DFT results

Task: estimate the HISS result for Mg on Ga's site near the interface of amorphous SiO2 on amorphous InGaZnO4 (2.7 Å into the amorphous InGaZnO4 from interface 1) (remark: one site in one model; a metastable level in HSE06; the same calculation in HSE06 missed its lab check).
Answer: thermodynamic charge-state transition energy (0/-1) measured from the valence band top of amorphous InGaZnO4 1.39 eV

Task: estimate the RPBE result for S diffusion along the coincidence interface of Ir(111) with Si-terminated 3C-SiC(111) (matched at 4:3 surface cells, rotated by 30°, SiC strained by 1.9% and 1.9%) (remark: the same calculation in r2SCAN missed its lab check; an idealized interface).
Answer: energy difference between substitutional S and the most stable state of S there 0.00 eV, relative stability of the S_Ir–V_Ir pair (energy above the most stable S state there) 0.42 eV and energy difference between the S interstitial or interstitialcy and the most stable state of S there 1.46 eV

Q: What does HISS give for a Ge DB backed by three Ge atoms near the Ge(001)/HfO2 interface (0.7 Å into the Ge from interface 2, the lower (001) face of Ge against HfO2, total charge 0, reaction: Ge• + HCl → Ge-Cl + H) (remark: one path at one site in one model; an end point may not be fully relaxed; not checked against measurements)?
A: The reaction energy ΔE_r with non-interacting reactants and non-interacting products is 0.80 eV.

Task: estimate the HSE result for an O vacancy with added F near the interface of nitrided SiO2 on the polar faces of 4H-SiC (0.6 Å into the amorphous SiO2 from interface 2, the C face, (000-1), of 4H-SiC against nitrided SiO2) (remark: one site in one model).
Answer: integrated spin density in charge state +1 0.00 μ_B, shortest bond length of the F atom, to Si, charge state +1 1.683 angstrom and intrinsic atomic orbital charge, F atom, q = +1 -0.36 e

Q: What does GGA-PBEsol give for a 4-atom Sn cluster on Si(100)-(2×1), with one H on each dimer atom (lowest form found, unreacted with the surface) (remark: the same calculation in r2SCAN+rVV10 missed its lab check; rests on an intact structure that is metastable against reacting with the surface)?
A: The energy to split into supported clusters of 2 and 2 atoms is 1.78 eV.

Q: What does r²SCAN give for an H atom (of a hydroxyl; nearest O at 0.994 and 1.69 Å; its O has Ga at 1.88 Å (which has 4 O), In at 2.12 Å (6 O)) at interstitial H (charge +1; as a hydroxyl; nearest metals Ga at 2.5 Å, In at 2.7 Å, In at 2.7 Å, Ga at 2.8 Å and In at 3.1 Å) in a-In-Ga-O (cation ratio In:Ga = 1:1) (remark: such values missed their lab check, which had only other elements; a learned potential made the glass)?
A: The quadrupolar coupling C_Q(²H) is 0.202 MHz and the asymmetry parameter η of the electric field gradient tensor is 0.06.

Task: estimate the RPBE on r2SCAN geometries result for one impact of a neutral 25 eV Ar atom on NH2/NH3 (3:1) on AlN(0001), one ligand per top Al atom (incident along the normal, aimed at a point 0.1 Å from the highest Al atom, on a line that passes 0.75 Å from H 0.6 Å above the top and 0.90 Å from H 0.5 Å above the top, slab at 0 K, at the moment of the greatest force on the projectile) (remark: not checked against measurements; one trajectory, not a mean).
Answer: potential energy U, with U = 0 for the slab at rest and the projectile infinitely far away 8.81 eV

Q: What does r²SCAN give for a free-standing 1.59 nm diameter [0001] nanowire of WC in P-6m2 (54 atoms per repeat, as W27C27) (remark: magnetic here, unlike the bulk, perhaps spuriously; functionals differ widely on its moments)?
A: The Fermi-level DOS per atom is 0.297 states/(eV atom).

Q: What does r2SCAN+rVV10 give for a freestanding SnO2 thin film with (001) surfaces and 3 cation layers derived from the orthorhombic α-PbO2-type structure (Pbcn) (indexed on a 4.7 × 5.7 × 5.2 Å cell, bare) (remark: not checked against measurements)?
A: The average bond length d_avg of surface O coordinated to 2 metal atoms is 1.99 angstrom, the average net atomic charge (Bader) of surface oxygen with 2 cation neighbors is -1.19 e, the average bond length d_avg of surface O coordinated to 3 metal atoms is 2.13 angstrom and the average net atomic charge (Bader) of surface oxygen with 3 cation neighbors is -1.27 e.

Q: What does LAK on r2SCAN geometries give for a Zn atom (neighbours O at 1.93, 1.95 and 2.06 Å; H at 1.61 Å; nearest metal Zn at 2.58 Å; 1.61 Å from the defect) at an O vacancy holding two H (charge 0; as two H on metals; the missing O was bonded to 2 Ga and 1 Zn; nearest metals Ga at 1.7 Å, Ga at 2.9 Å, Ga at 3.1 Å, Zn at 3.6 Å and Ga at 3.7 Å) in a-Ga-Zn-O (cation ratio Ga:Zn = 1:1) (remark: such values missed their lab check; a learned potential made the glass; includes a lasting rearrangement of the glass)?
A: The ⁶⁷Zn C_Q is 21.2 MHz and the asymmetry parameter η of the electric field gradient tensor is 0.41.

Q: What does HSE06 on r2SCAN geometries give for an O atom (bonded to 3 In and 1 Ga; 3.28 Å from the defect) at an O vacancy holding one H (charge -1; as H on metal; the missing O was bonded to 2 In, 1 Ga and 1 Zn; nearest metals In at 1.7 Å, Ga at 1.8 Å, Zn at 2.3 Å, In at 2.5 Å and Zn at 3.8 Å) in amorphous multicomponent oxide with In, Ga and Zn cations in a mole ratio of 4:1:1 (remark: such values missed their lab check; a learned potential made the glass; metals trap two of the electrons, and in HSE06 such forms are almost never as stable as charge +1)?
A: The ¹⁷O quadrupole coupling C_Q (eQV_zz/h) is 2.75 MHz.

Q: What does GGA-PBEsol give for layered hexagonal (held flat) Al0.67Sc0.33N with C on 4.17% of the anion sites and O on 4.17% of the anion sites (stress-free, one quasi-random Al32Sc16C2N44O2 cell) (remark: the same calculation in HSE06 missed its lab check)?
A: The theoretical electronic band gap (counting any defect levels) is 1.1 eV.

Q: What does rev-vdW-DF2 give for the elementary step cyclo[C(CHCH3)CHCHCHCH]* + O* -> cyclo[C(CHCH2)CHCHCHCH]* + OH* on the Rh(100) surface (remark: not checked against measurements)?
A: The reaction energy with each species adsorbed separately is -0.36 eV.

Task: estimate the HSE06 ΔSCF on r2SCAN+rVV10 geometries result for a C atom (in C5HF6O2; bonded to 3 F and C; C-F 1.32 to 1.35 Å, C-C 1.55 Å) of reacted hexafluoroacetylacetone (enol) (split into C5HF6O2 (on In) and H (on O)) on hydroxylated (111)-oriented slab of bixbyite In2O3 with 3.4 bridged OH groups per nm² (coverage 0.56 per nm²) (remark: its lab check passed, but had no case like this; other products may be lower; less sure, as electrons probably drifted into a level that the hole pulls down).
Answer: C 1s core-level binding energy (CLBE, from the surface's pre-adsorption vacuum level, aligned to one measured peak) 297.06 eV

Q: What does PBEsol (partly with r2SCAN force constants) + T-matrix and Boltzmann transport give for the Ta_Al defect in α-aluminum(III) oxide (neutral, 2 unpaired electrons, averaged over directions) (remark: the same calculation in r2SCAN missed its lab check; leaves out scattering by the defect's spin or reorientation; may not be converged in the phonon mesh; sensitive to a small gap between the defect's levels)?
A: The n_defect for a 10% reduction in κ_L at 300 K is 1.1e+19 per cm³ and the n_defect for a 50% reduction in κ_L at 300 K is 2.1e+20 per cm³.

Task: estimate the r2SCAN+rVV10 result for the band of the bend of OH bonded to Si (mixed with the Si-O stretch of OH bonded to Si; motion of the slab's own bonds; the higher in wavenumber of 2 such; 2 modes per cell) at the reacting site before the step O-SiMe3* + HfCl4 → O-HfCl3* + SiMe3Cl (earlier: SiMe3(NMe2) binds at O-H and loses NMe2 as HNMe2) on α-cristobalite SiO2(101) slab bearing 4.9 single silanols (≡Si-OH) per square nanometer of surface (1.6 nm² cell) (remark: such values missed their lab check in r2SCAN+rVV10).
Answer: harmonic vibrational frequency (intensity-weighted average) 976 1/cm